Calculated properties

When Ba$_{2}$CeSnO$_{6}$ (Fm-3m, No. 225) is calculated with r²SCAN, the mean Bader basin volume (Ba) is 23.6 Å³, the mean Bader basin volume (Ce) is 14.8 Å³, the mean Bader basin volume (Sn) is 9.7 Å³ and the mean Bader basin volume (O) is 14.3 Å³.
We ran r²SCAN on Zr4CoSi (I422) and found that its mean Bader basin volume (Zr) is 18.3 Å³, its mean Bader basin volume (Co) is 19.1 Å³ and its mean Bader basin volume (Si) is 22.1 Å³.
When Sr$_{5}$InGe$_{2}$ (I4/mcm, No. 140) is calculated with r²SCAN, the mean Bader basin volume (Sr) is 24.5 Å³, the mean Bader basin volume (In) is 73.9 Å³ and the mean Bader basin volume (Ge) is 43.0 Å³.
We ran r²SCAN on Ba$_{5}$Nb$_{4}$O$_{15}$ (P-3m1, No. 164) and found that its mean Bader basin volume (Ba) is 21.8 Å³, its mean Bader basin volume (Nb) is 9.2 Å³ and its mean Bader basin volume (O) is 13.3 Å³.
When Mg$_{2}$Al$_{3}$B$_{10}$ (P6/mmm, No. 191) is calculated with r²SCAN, the mean Bader basin volume (Mg) is 4.9 Å³, the mean Bader basin volume (Al) is 4.1 Å³ and the mean Bader basin volume (B) is 11.0 Å³.
When FeRhSb$_{4}$ (P-1, No. 2) is calculated with r²SCAN, the mean Bader basin volume (Fe) is 13.5 Å³, the mean Bader basin volume (Rh) is 18.6 Å³ and the mean Bader basin volume (Sb) is 24.5 Å³.
We ran r²SCAN on Li$_{2}$PdTeO$_{6}$ (Pnn2, No. 34) and found that its mean Bader basin volume (Li) is 2.9 Å³, its mean Bader basin volume (Pd) is 10.9 Å³, its mean Bader basin volume (Te) is 8.8 Å³ and its mean Bader basin volume (O) is 13.0 Å³.
When NiAg2Zn3 (Cmmm) is calculated with r²SCAN, the mean Bader basin volume (Ni) is 13.1 Å³, the mean Bader basin volume (Ag) is 17.3 Å³ and the mean Bader basin volume (Zn) is 12.5 Å³.
We ran r²SCAN on TiV$_{2}$Fe$_{3}$ (P4/mmm, No. 123) and found that its mean Bader basin volume (Ti) is 10.2 Å³, its mean Bader basin volume (V) is 10.8 Å³ and its mean Bader basin volume (Fe) is 15.4 Å³.
We ran r²SCAN+rVV10 on Ag$_{3}$ReCl$_{7}$ (Cm, No. 8) and found that its mean Bader basin volume (Ag) is 21.6 Å³, its mean Bader basin volume (Re) is 13.3 Å³ and its mean Bader basin volume (Cl) is 26.2 Å³.
When ScZn$_{2}$In (Cmcm, No. 63) is calculated with r²SCAN, the mean Bader basin volume (Sc) is 12.0 Å³, the mean Bader basin volume (Zn) is 18.3 Å³ and the mean Bader basin volume (In) is 24.1 Å³.
We ran r²SCAN on BaSrPd4In2 (P-6m2) and found that its mean Bader basin volume (Ba) is 29.3 Å³, its mean Bader basin volume (Sr) is 20.5 Å³, its mean Bader basin volume (Pd) is 25.1 Å³ and its mean Bader basin volume (In) is 24.5 Å³.
When RaGd$_{2}$PtO$_{5}$ (P4/mbm, No. 127) is calculated with r²SCAN, the mean Bader basin volume (Ra) is 24.7 Å³, the mean Bader basin volume (Gd) is 13.9 Å³, the mean Bader basin volume (Pt) is 18.2 Å³ and the mean Bader basin volume (O) is 12.3 Å³.
We ran r²SCAN on Zr$_{3}$TaN$_{4}$ (R-3m, No. 166) and found that its mean Bader basin volume (Zr) is 11.4 Å³, its mean Bader basin volume (Ta) is 11.3 Å³ and its mean Bader basin volume (N) is 11.9 Å³.
We ran r²SCAN+rVV10 on Ba$_{6}$HgTe$_{3}$I$_{2}$ (C2/m, No. 12) and found that its mean Bader basin volume (Ba) is 30.9 Å³, its mean Bader basin volume (Hg) is 57.7 Å³, its mean Bader basin volume (Te) is 55.4 Å³ and its mean Bader basin volume (I) is 53.0 Å³.
When Ba$_{3}$SbO (Pm-3m, No. 221) is calculated with r²SCAN+rVV10, the mean Bader basin volume (Ba) is 28.5 Å³, the mean Bader basin volume (Sb) is 54.0 Å³ and the mean Bader basin volume (O) is 15.4 Å³.